Q: What does rev-vdW-DF2//r2SCAN+rVV10 give for the reaction PH3(g) → PH2* + H* (dissociative adsorption) at two neighbouring top atoms (bare C and bare C) on otherwise H-saturated 4H-SiC(000-1) (periodic surface cell, 0.98 nm²) (remark: r2SCAN+rVV10 missed its lab check on barriers; a spin crossing wasn't calculated)?
A: The activation barrier relative to the adsorbed state is -0.01 eV, the transition state energy with respect to the isolated reactants is -1.71 eV and the reverse activation energy is 2.29 eV.

Task: estimate the RPBE//r2SCAN+rVV10 result for the reaction F* + H* → HF(g) (recombinative desorption) at facing atoms of two dimer rows (Ge-F and Ge-H) on otherwise H-saturated Ge(001)(2×1) (periodic surface cell, 2.56 nm²) (remark: r2SCAN+rVV10 missed its lab check on barriers; a state with two lone dangling bonds may have a lower, spin-polarized form).
Answer: E_act 1.87 eV, energy barrier of the reverse surface reaction, from adsorbed products 0.47 eV and overall barrier height, largest energy difference between any state and a later, higher one, counting desorption 1.87 eV

Q: What does r2SCAN+rVV10 give for the etch step (*O)Si(OH)3 + H2O(g) → *OH + Si(OH)4(g) (H2O breaking the last Si-O back bond, with a neighbouring group of the surface as the proton's relay; once the site has reacted with 2 H2O) on Si2N2O (amorphous, surface groups per nm²: 1.7 NH2, 3.4 OH, 3.4 NH) (Si center with Si-O distances of 1.62, 1.62, 1.63 and 1.63 Å before reaction, 1.62 Å bond cleaved, 1.18 nm² simulation cell) (remark: this method missed its lab check on barriers; its edge-sharing tetrahedra may be unusually reactive; one patch of a glass that a learned potential made; one site of one small amorphous model; the surface is metastable, as it has a lower form)?
A: The activation barrier relative to the adsorbed reactants is 1.46 eV, the barrier height relative to the separated reactants is 0.89 eV, the backward activation energy E_a,b (adsorbed products as reference) is 1.12 eV and the overall activation barrier including desorption (largest uphill energy difference from any state to a later one) is 1.56 eV.

Task: estimate the HSE06-D3(BJ)//r2SCAN+rVV10 result for the reaction Ga-O-H* + AlMe3 → Ga-O-AlMe2* + CH4 (next cycle's ligand exchange; following O-H* + GaMe3 → O-GaMe2* + CH4 and then O-GaMe2* + H2O → O-GaMe(OH)* + CH4 and then O-GaMe(OH)* + H2O → O-Ga(OH)2* + CH4; the grafted Ga is bonded to one O and one OH of the surface) on α-cristobalite SiO2(101) with 4.9 single silanols per nm² (1.63 nm² cell) (remark: r2SCAN+rVV10 missed its lab check on barriers; the starting surface has a lower form).
Answer: energy barrier relative to the adsorbed reactants 0.80 eV, E_TS relative to the separated reactants -0.61 eV and reverse energy barrier from the product state before desorption 1.53 eV

Task: estimate the HSE06-D3(BJ)//r2SCAN+rVV10 result for the etch step (*GeH)(*Si)2Si(OH) + HCl(g) → (*GeH)(*Si)2SiCl + H2O(g) (HCl replacing OH) on Si0.5Ge0.5(100), with OH on each dimer's Si and H on its Ge, on alternate sides of the row (at the Si that starts bonded to O at 1.66, Si at 2.35, Si at 2.36 and Ge at 2.47 Å, whose 1.66 Å bond breaks, 1.22 nm² cell) (remark: r2SCAN+rVV10 missed its lab check on barriers; one random arrangement of the alloy).
Answer: activation barrier relative to the adsorbed reactants 0.79 eV, barrier height relative to the separated reactants 0.32 eV and backward activation energy E_a,b (adsorbed products as reference) 1.02 eV

Task: estimate the HSE06-D3(BJ)//r2SCAN+rVV10 result for the ligand transfer F* + WCl6 → Cl* + WFCl5, which hands Cl to a top Zn atom (originally bonded to 4 F and 1 O) on fluorinated wurtzite ZnO(10-10), with 11.9 F per nm² (1.34 nm² cell) (remark: r2SCAN+rVV10 missed its lab check on barriers; the surface is metastable, as it has a lower form).
Answer: activation barrier relative to the adsorbed state 0.57 eV, TS energy relative to separated reactants -0.12 eV, transition-state energy relative to the adsorbed products 0.83 eV and maximum energy climb along the path through desorption, from any state to a later one 0.57 eV

Q: What does RPBE//r2SCAN+rVV10 give for the reaction CH3* + H* → CH4(g) (recombinative desorption) at the two atoms of one dimer (Ga-CH3 and As-H) on otherwise clean GaAs(001) with the c(4×4)α reconstruction (the block's central dimer, A_cell = 1.28 nm²) (remark: r2SCAN+rVV10 missed its lab check on barriers; the surface rearranged as it relaxed)?
A: The E_act is 1.43 eV and the energy barrier of the reverse surface reaction, from adsorbed products is 2.03 eV.

Task: estimate the r2SCAN on r2SCAN+rVV10 geometries result for the reaction Si-H + HCl → Si-Cl + H2 of one molecule with one Si-H bond in amorphous Si:H at 10 at.% H concentration (cell composition H12Si108) (average of 3 typical bonds) (remark: barely checked against measurements; a learned potential made the glass; probably about 0.2 eV too low, to judge by coupled cluster on molecules).
Answer: E_a (from the molecule's lowest state next to the bond) 0.28 eV

Q: What does HSE06-D3(BJ)//r2SCAN+rVV10 give for the etch step (*Cl)(*PCl)GaCl2 → the surface without it + GaCl3(g) (GaCl3 leaving; once the site has reacted with 3 Cl2) on pristine GaP(110) surface (1.25 nm^2 surface supercell) (remark: not checked against measurements; no saddle was found)?
A: The E_act is 1.47 eV and the maximum energy climb along the path through desorption, from any state to a later one is 1.47 eV.

Task: estimate the r2SCAN+rVV10 result for the reaction H* + H* → H2(g) (recombinative desorption) at two top atoms that face each other across a trough (In-H and N-H) on otherwise clean InN(10-10) (1.61 nm² cell) (remark: this method missed its lab check on barriers).
Answer: E_act 1.53 eV, energy barrier of the reverse surface reaction, from adsorbed products 0.05 eV and overall barrier height, largest energy difference between any state and a later, higher one, counting desorption 1.63 eV

Q: What does rev-vdW-DF2//r2SCAN+rVV10 give for the etch step H2O2(g) → H2O (near the surface, with no covalent bond to it) + O (on a further Si and a further Si), with the surface's Si-Si parted (the first reaction of H2O2 near the Si-Si dimer bond of (*Si)2(*SiH)SiH; biaxially strained by -2%) on hydrogen-passivated Si(100)-2×1 surface with one hydrogen atom on each dimer atom (supercell cross-section 1.14 nm²) (remark: r2SCAN+rVV10 missed its lab check on barriers; another bond may react more easily)?
A: The activation barrier relative to the adsorbed reactants is 0.56 eV, the barrier height relative to the separated reactants is 0.34 eV, the reverse activation energy is 5.40 eV and the overall barrier height (largest energy of any state relative to any preceding state) is 0.56 eV.

Task: estimate the rev-vdW-DF2 on r2SCAN+rVV10 geometries result for the reaction P=O + HCl → P(Cl)-OH of one molecule with one P=O bond in BPSG with an atomic ratio B:P:Si = 3:2:14 (modeled as Si28B6P4O75) (average of 2 typical bonds) (remark: barely checked against measurements; the glass is a bond-switching model; probably about 0.2 eV too low, to judge by coupled cluster on molecules; many such bonds gave no path; the molecule may have easier ways to react).
Answer: E_a (from the molecule's lowest state next to the bond) 1.35 eV

Q: What does RPBE//r2SCAN+rVV10 give for the etch step *TiI2 + *I → TiI3(g) (the Ti is an adatom, and takes I from the terrace) on Ti(0001) with a terrace I density of 3.4 per nm² (1.19 nm^2 surface supercell) (remark: not checked against measurements; its electronic state is in doubt; r2SCAN+rVV10's magnetism here may be an artefact; the saddle may be that of another motion)?
A: The E_act is 0.34 eV.

Q: What does r2SCAN+rVV10 give for the etch step *Ga + *OH + HI(g) → *Ga-I + H2O(g) (HI turning OH into H2O) on hydroxylated β-Ga2O3(010), with 5.8 terminal OH and 5.8 bridging OH per nm² (1.37 nm² cell) (remark: not checked against measurements; a barrierless path may exist; a higher saddle may lie on the way; the saddle covers only a later part of the step)?
A: The activation energy relative to the start of the reaction path is 0.24 eV and the barrier height relative to the separated reactants is -1.00 eV.

Task: estimate the ωB97M-V//r2SCAN+rVV10 result for the reaction SiH4(g) → SiH3* + H* (dissociative adsorption; SiH3 goes to the P atom and H to the In atom) at two bonded surface atoms (bare In and bare P) on clean cation-polar (A) InP(111)-2×2 surface (periodic surface cell, 1.80 nm²) (remark: r2SCAN+rVV10 missed its lab check on barriers).
Answer: activation barrier relative to the adsorbed state 1.21 eV, transition state energy with respect to the isolated reactants 0.93 eV, reverse activation energy 1.04 eV and energetic span δE, max(E_j − E_i) with state j after state i 1.21 eV

Task: estimate the r2SCAN+rVV10 result for the reaction Ti(NMe2)4 → Ti(NMe2)3* + NMe2* (dissociative adsorption) on pristine AlN(10-10) surface (periodic surface cell, 0.93 nm²) (remark: this method missed its lab check on barriers; a lower path may exist; crowded by its periodic images).
Answer: activation barrier relative to the adsorbed state 1.06 eV, transition state energy with respect to the isolated reactants -3.64 eV and reverse activation energy 1.28 eV

Task: estimate the r2SCAN+rVV10 result for the reaction Zr-O + NH3 → Zr-NH2 + H-O of one molecule with one Zr-O bond in vitreous Zr2Al2O7 (attack at the Zr of one ZrO7 unit, on a typical 2.02 Å bond whose leaving O is linked to 1 Al and 2 Zr at 106° and 121° to it) (remark: barely checked against measurements; a learned potential made the glass; other bonds change too; probably about 0.2 eV too low, to judge by coupled cluster on molecules; the search is unsure in glasses with a metal; includes the molecule's move from another atom, where it may react more easily; the attacked bond doesn't fully break).
Answer: E_a (from the molecule's lowest state next to the bond) 0.42 eV

Task: estimate the r2SCAN+rVV10 result for the etch step HBr(g) → Br (on 1 Y) + H (on 1 O) (HBr splitting its H-Br bond, starting over Y and O) on fluorinated bixbyite Y2O3(111), with 9.3 F per nm² (1.94 nm² cell) (remark: not checked against measurements; no saddle was found; the surface has many forms, and lower ones may exist).
Answer: activation energy from the initial state 0.00 eV

Q: What does r2SCAN+rVV10 give for the reaction (O)2AlEt* + H2O → (O)2Al(OH)* + C2H6 (co-reactant's ligand exchange; following O-H* + AlEt3 → O-AlEt2* + C2H6 and then O-H* + O-AlEt2* → (O)2AlEt* + C2H6; the grafted Al is bonded to two O and one OH of the surface) on hydroxylated α-Al2O3(0001), with 15.3 bridging OH per nm² (1.37 nm² cell) (remark: this method missed its lab check on barriers)?
A: The activation barrier relative to the adsorbed state is 1.04 eV, the transition state energy with respect to the isolated reactants is 0.37 eV and the energy barrier of the reverse surface reaction, from adsorbed products is 2.21 eV.

Task: estimate the RPBE//r2SCAN+rVV10 result for the reaction N-H* + Ge(OMe)4 → N-Ge(OMe)3* + MeOH (first ligand exchange) on β-Si3N4(0001) slab with 6.0 NH2 and 6.0 NH surface sites per nm² (slab area 1.50 nm² per cell) (remark: r2SCAN+rVV10 missed its lab check on barriers).
Answer: energy barrier relative to the adsorbed reactants 0.73 eV, E_TS relative to the separated reactants 1.40 eV, reverse energy barrier from the product state before desorption 0.66 eV and largest energy rise from any state to any later state along the reaction coordinate, including product desorption 1.40 eV

Task: estimate the rev-vdW-DF2//r2SCAN+rVV10 result for the ligand transfer F* + HI → I* + HF, which hands I to a top In atom (originally bonded to 3 O and 3 F) on fluorine-terminated bixbyite-type In2O3(111) with a F surface density of 3.4 nm⁻² (1.78 nm^2 surface supercell) (remark: r2SCAN+rVV10 missed its lab check on barriers; the reagent may bind far more strongly at the surface's O).
Answer: activation barrier relative to the adsorbed state 0.56 eV and maximum energy climb along the path through desorption, from any state to a later one 0.93 eV

Task: estimate the r2SCAN+rVV10 result for the ligand transfer O* + TiF4 → O-TiF3* + F*, which hands F to a top Sn atom (originally bonded to 5 O) on clean rutile SnO2(110) surface (1.29 nm^2 surface supercell) (remark: not checked against measurements; a higher saddle may lie on the way; sensitive to the slab's thickness; the saddle may be that of another motion).
Answer: activation barrier relative to the adsorbed state 0.35 eV, TS energy relative to separated reactants -1.86 eV, reverse activation energy 0.29 eV and highest overall barrier between any state and a later state on the energy profile 0.35 eV

Q: What does RPBE//r2SCAN+rVV10 give for the etch step O3(g) → O (on 1 Se) + O2 (near the surface, with no covalent bond to it) (O3 breaking its O-O bond) on monolayer WSe2 (1.51 nm² cell) (remark: not checked against measurements; a spin crossing wasn't calculated)?
A: The activation barrier relative to the adsorbed state is 0.72 eV, the TS energy relative to separated reactants is 0.76 eV and the highest overall barrier between any state and a later state on the energy profile is 0.76 eV.

Task: estimate the r2SCAN+rVV10 result for the reaction TiCl3* → TiCl2* + Cl* (further dissociation; following TiCl4 → TiCl3* + Cl*; the grafted Ti is bonded to two O of the surface) on m-ZrO2(-111) (clean) (periodic surface cell, 1.33 nm²) (remark: not checked against measurements).
Answer: E_act 0.07 eV and reverse activation energy 0.18 eV